Simulation summary

Compound	Case	Method	Length of the longest C-F bond within the adsorbed species [Å]
Rh(hfac) adsorbed on Rh(211)	hfac: hexafluoroacetylacetonate	rev-vdW-DF2	1.36